Calculated properties

amorphous InGaZnO4, O atom (bonded to 3 In and 1 Zn; 2.42 Å from the defect) at an O vacancy (charge +2; the missing O was bonded to 2 In, 1 Ga and 1 Zn; nearest metals In at 2.3 Å, Zn at 2.4 Å, In at 2.5 Å, Ga at 2.8 Å and Zn at 3.3 Å); r²SCAN (remark: such values missed their lab check; a learned potential made the glass); quadrupole coupling C_Q of ¹⁷O 2.45 MHz; field-gradient asymmetry η 0.25